Calculated properties

1. La<sub>5</sub>Sb<sub>3</sub> (P6<sub>3</sub>/mcm): DFT-r2SCAN (remark: without LO-TO splitting) top zone-centre optical mode 145 cm-1
2. W<sub>3</sub>MoSe<sub>7</sub>Te (P3m1), uniaxial strain ∥ [1-100]: +3%, transverse dimensions constant: rev-vdW-DF2 energy difference ΔE with respect to the unstrained lattice 9.371 meV atom⁻¹, σ (uniaxial, tension positive) 4.859 GPa